neutral C atom interacting with a neutral Sn atom in vacuum, lowest state found, head-on (180° c.m. scattering), c.m. energies | scalar-relativistic ωB97M-V (remark: not checked against measurements) | minimum interatomic separation R_min in a collision at 1 eV 1.550 Å | minimum interatomic separation R_min in a collision at 3 eV 1.470 Å | minimum interatomic separation R_min in a collision at 10 eV 1.312 Å | minimum interatomic separation R_min in a collision at 30 eV 1.105 Å | minimum interatomic separation R_min in a collision at 100 eV 0.848 Å | minimum interatomic separation R_min in a collision at 300 eV 0.634 Å
vacant O site near the interface of SiO2 on Si3N4, 0.2 Å inside amorphous Si3N4 from interface 1, site with 2 bonds to Si, EF set at EV of amorphous Si3N4, exchange with O2 molecules | r2SCAN meta-GGA (remark: one site in one model; not checked against measurements) | formation energy (q = 0) 5.33 eV
clean ruthenium (0001) surface, reaction Ru(EtCp)2 → C14H17Ru* + H* (by C-H scission; Ru(EtCp)2 = bis(ethylcyclopentadienyl)ruthenium) at a full inhibitor layer of C6H6 (bound by C6H6 → C6H6*; 2.5 per nm²), less one molecule per cell,, lateral cell area: 1.57 nm² | r²SCAN+rVV10 (remark: the inhibitors move aside, over an unknown barrier) | reacting C···H separation at the transition state 1.35 Å | reacting H···Ru separation at the transition state 1.76 Å | reacting C···Ru separation at the transition state 2.19 Å
amorphous SiO2 film surface with an areal OH density of 4.1/nm², reaction OH* + Hacac → acac* + H2O (Hacac = acetylacetone (enol)), 10 Pa gas pressure, 1.45 nm² cell | transition-state theory on r²SCAN+rVV10 (remark: not checked against measurements; one patch of a glass that a learned potential made; the slab has a lower form) | Arrhenius activation energy for product desorption into the gas phase at 250 °C 0.41 eV | log10(A_des / s⁻¹) for the gaseous product at 250 °C 16.0 | log10 k_des (k_des in s⁻¹) for the gaseous product at 250 °C 12.1
organosilicate glass (SiCOH) with two methyl groups to three Si (modelled as Si27C18O45H54), reaction Si-O + H2S → Si-SH + H-O of one molecule with one Si-O bond, lowest found in a search over such bonds | r²SCAN+rVV10 (remark: this method missed its lab check on reaction energies; the glass is a bond-switching model) | ΔrE relative to the infinitely separated molecule and glass, negative if exoergic 0.15 eV
reaction cyclo[CH2CHCHCHCHCH]* → C6H6* + H* on Mo/N-terminated β-Mo2N(001) | rev-vdW-DF2 (remark: not checked against measurements) | reaction energy at infinite separation of the adsorbed species -0.70 eV
hexagonal CdS, Ru_i | HSE06 hybrid DFT | nearest-neighbour distance dNN of Ru (neighbour: S), charge +3 2.48 Å | nearest-neighbour distance dNN of Ru (neighbour: S), charge +2 2.56 Å | nearest-neighbour distance dNN of Ru (neighbour: S), charge +1 2.72 Å | nearest-neighbour distance dNN of Ru (neighbour: S), charge 0 2.41 Å
reaction Ti(N(CH3)2)2Cl2* + Al(N(CH3)2)2* → Al(N(CH3)2)2Cl* + Ti(N(CH3)2)2Cl* on Al-terminated γ-TiAl(110) | harmonic transition-state theory on RPBE//rev-vdW-DF2 (remark: may include the slab's own magnetism; close to its periodic image, so may depend on the cell's size; a lower minimum lies just before the saddle) | log10 of the forward rate coefficient in s⁻¹ per surface site at 200 °C, for unit coverages of the reactants 6.1 | log10 of the forward rate coefficient in s⁻¹ per surface site at 300 °C, for unit coverages of the reactants 7.3 | log10 of the forward rate coefficient in s⁻¹ per surface site at 400 °C, for unit coverages of the reactants 8.2
2H-MoSe2 (space group P63/mmc) with As replacing 1% of the Se atoms (3.2×10²⁰ cm⁻³), layered crystal in bulk form, ordered neutral dopants, lattice vectors from the r2SCAN+rVV10-relaxed undoped crystal | r²SCAN on r²SCAN+rVV10 geometries (remark: the same calculation in HSE06 missed its lab check) | relative change in the optical effective mass due to spin-orbit coupling for the undoped host at the same hole density in the rigid-band approximation -1 %
amorphous Ga-Zn mixed oxide with a molar Ga-to-Zn ratio of 1:5, O atom (bonded to 1 Ga and 3 Zn at 1.93 to 2.17 Å), defect-free quenched configuration #1 | r2SCAN meta-GGA (remark: such values missed their lab check; a learned potential made the glass) | ¹⁷O quadrupolar coupling constant C_Q 3.05 MHz | quadrupolar asymmetry parameter ηQ 0.49
O vacancy close to the interface of a HfO2/SiO2 gate stack on Si0.75Ge0.25(001) biaxially strained to match Si, 0.1 Å into the amorphous SiO2 from interface 1, the upper (001) face of Si0.75Ge0.25 against SiO2, at a site bonded to 2 Si | r2SCAN meta-GGA (remark: one site in one model; one charge is only metastable; the same calculation in HSE06 missed its lab check) | Et − Ev (0/-1), Si0.75Ge0.25 2.49 eV | Et − Ev (0/-2), Si0.75Ge0.25 1.74 eV | Et − Ev (-1/-2), Si0.75Ge0.25 1.00 eV
Pt(MeCp)Me3 adsorbed on hydroxylated monoclinic HfO2(-111), with 2.3 terminal OH, 2.3 bridging OH and 2.3 H2O per nm², adsorbed without dissociation, 0.76/nm² | r²SCAN+rVV10 | distortion energy of the surface on adsorption 0.07 eV | adsorbate deformation energy 0.05 eV | adsorbate-slab interaction energy, excluding deformation energies -0.94 eV | change in nonlocal dispersion energy on adsorption -0.56 eV
tetragonal (P42/nmc) HfO2 with Sr on 6.25% of the cation sites and compensating vacancies on 3.12% of the O sites, with the dopants filling adjacent cation planes in turn, normal to the polar phase's b axis, stress-free, Hf30Sr2O62 cell | r²SCAN+rVV10 (remark: not checked against measurements; the tetragonal cell is distorted, and is tetragonal only on average) | shortest lattice parameter of the pseudocubic cell 5.100 Å | middle pseudocubic lattice parameter 5.113 Å | largest pseudocubic lattice parameter 5.113 Å
a free-standing (010) film of 6 cation layers cut from monoclinic (P21/c) Hf0.5Zr0.5O2, Hf and Zr in alternate planes, with 2 × (O added as a peroxide) on each face per 27 Å² cell | r²SCAN on r²SCAN+rVV10 geometries (remark: not checked against measurements) | surface energy per unit area (mean of both faces, relative to the crystal and free O2 at 0 K) 1.54 J/m^2 | ΔE vs. bulk m-phase (P21/c) and free O2 at 0 K 426.9 meV per cation | surface peroxide formation energy E_f per extra O atom (bare slab reference, O2 reservoir, negative if favorable) 0.067 eV | abs. face-to-face vacuum-level offset 0.02 eV
gaseous InCl(OH), name: chloro(hydroxo)indium | PBE0-D3(BJ)//ωB97X-D3(BJ) (remark: not checked against measurements) | ionisation energy (vertical) 8.90 eV | adiabatic ionization energy (AIE) 7.94 eV | EA_v 2.22 eV | EA_adiab 2.83 eV | E(neutral) − E(anion) at the anion's equilibrium geometry 3.27 eV
w-AlN, C_N-V_N associate, ground-state structure at each charge state q | HSE06 hybrid DFT (remark: its two charges lie on unlike sites or axes; not checked against measurements) | (+2/+1) defect level above the top of the valence band 1.38 eV | pressure coefficient of ε(+2/+1) − EV -34 meV/GPa | rate of change with pressure of EC − ET for the (+2/+1) level 78 meV/GPa
gaseous ZnEtBr, name: bromo(ethyl)zinc | ωB97M-V without VV10//ωB97X-D3(BJ) (remark: not checked against measurements) | static isotropic electronic polarizability α_iso 11.0 Å3
amorphous InGaZnO4, In atom (bonded to 5 O at 2.04 to 2.33 Å), defect-free quenched configuration #6 | r²SCAN with semicore states (remark: such values missed their lab check, which had only other elements; a learned potential made the glass) | indium-115 quadrupolar coupling C_Q 321 MHz
gas-phase dissociative electron attachment e⁻ + Ge(O)Me → GeO⁻ + CH3 | r²SCAN-D4//ωB97X-D3(BJ) (remark: not checked against measurements) | 0 K thermochemical limit for the reaction 0.23 eV
gas-phase reaction WO2Cl → WO2 + Cl | optB88-vdW//PBE0-D3(BJ) | molar reaction enthalpy at 298 K 454.1 kJ mol⁻¹
trimethyl(pyrrolidino)silane adsorbed on bare RuO2(110), coverage 0.85 per nm², reacted: its Si on 1 O, rearranged, and in the adsorbate 1 Si-C bond opened and 1 C-N bond formed | vdW-DF2 (remark: the same calculation in r2SCAN+rVV10 missed its lab check; other products may be lower) | reactive adsorption energy from the gas (negative if exothermic) -2.49 eV
gas-phase reaction VCl4 + H2O → VCl3(OH) + HCl | transition-state theory on r²SCAN-D4//PBE0-D3(BJ) (remark: not checked against measurements; the barrier from the reactants' complex may be much higher) | base-10 logarithm of the per-molecule reaction rate in s⁻¹ at 200 °C and p(co-reactant) = 100 Pa -0.3 | base-10 logarithm of the per-molecule reaction rate in s⁻¹ at 300 °C and p(co-reactant) = 100 Pa 0.3 | base-10 logarithm of the per-molecule reaction rate in s⁻¹ at 400 °C and p(co-reactant) = 100 Pa 0.8
the reaction CH2CH* → CH2* + CH* on Al/Co-terminated CoAl(110) | r²SCAN+rVV10//rev-vdW-DF2 (remark: the same calculation in rev-vdW-DF2 missed its lab check; the slab's lower magnetic state isn't used) | activation energy from the adsorbed reactant 1.30 eV
2×1-reconstructed Si(001) with rebonded SB steps, otherwise H-terminated, reaction Si2H6(g) → Si2H5* + H* (dissociative adsorption) at the two atoms of the upper terrace's last dimer (bare Si and bare Si), 4.73 nm² slab cell | HSE06-D3(BJ)//r²SCAN+rVV10 (remark: not checked against measurements; a bare dimer is flat rather than buckled in some state) | E_ads before reaction (negative = bound) -0.55 eV | E(product) − E(separated reactants) -2.54 eV
the sublimation 1/2 Zn2(C5Me5)2(s) → ZnC10H15(g), molecular crystal, space group P-1, 2 formula units per primitive cell | r²SCAN-D4//rev-vdW-DF2 (remark: the same calculation in rev-vdW-DF2 missed its lab check on differences between like compounds) | ΔE_sub (static, no vibrations) 210.5 kJ mol⁻¹ | molar sublimation enthalpy Δ_subH_m(298 K) 204.7 kJ mol⁻¹
TaC [#225], Ge_Ta | PBEsol on r²SCAN geometries (remark: not checked against measurements) | solution energy of Ge relative to bulk Ge and bulk Ta 4.55 eV
the gas-phase reaction TiCl3(NEtMe) → TiCl2(NEtMe) + Cl | r²SCAN-D4//PBE0-D3(BJ) | bond strength as the dissociation enthalpy at T = 298 K 429.3 kJ mol⁻¹
the gas-phase dissociation CHF=CH⁻ → CHF + CH⁻, parent molecule: 2-fluorovinyl radical | ωB97M-V//ωB97X-D3(BJ) (remark: not checked against measurements) | dissociation energy at 0 K 6.65 eV
zinc-blende AlP [#216], Ge_P | HSE06 hybrid DFT (remark: not checked against measurements) | luminescence band width at 300 K for capture of an electron by the defect with charge 0 0.38 eV
NF3 adsorbed on OH-terminated 4H-SiC(0001), with one OH on each top Si atom, adsorbed without dissociation, 1.02/nm² | r²SCAN+rVV10 (remark: an idealized termination) | distortion energy of the surface on adsorption 0.00 eV | adsorbate deformation energy 0.00 eV | adsorbate-slab interaction energy, excluding deformation energies -0.22 eV | change in nonlocal dispersion energy on adsorption -0.14 eV | adsorption-induced change in zero-point energy 0.02 eV | highest-frequency harmonic mode of the adsorbate 1047 cm-1
amorphous In-Ga mixed oxide with a molar In-to-Ga ratio of 1:1, O atom (bonded to 2 In and 1 Ga; 3.74 Å from the defect) at interstitial H (charge -1; as a hydroxyl; nearest metals Ga at 2.5 Å, In at 2.7 Å, Ga at 2.8 Å, In at 3.1 Å and Ga at 3.3 Å) | LAK on r²SCAN geometries (remark: such values missed their lab check; a learned potential made the glass; it may ionize in a larger cell; metals trap two of the electrons, and in HSE06 such forms are almost never as stable as charge +1; includes a lasting rearrangement of the glass) | ¹⁷O quadrupolar coupling constant C_Q 5.01 MHz
Mn adatom on a free-standing 1H-TaS2 monolayer containing a single top-layer S vacancy, at the transition state for crossing the sheet | rev-vdW-DF2 | z coordinate relative to the sheet's mid-plane -0.32 Å | atoms-in-molecules (AIM) charge on Mn 0.44 e | m_Hirshfeld(Mn) 1.11 μB | N↑ − N↓ 1.46 μB | shortest Mn–S interatomic distance 2.21 Å | shortest Mn–Ta interatomic distance 2.34 Å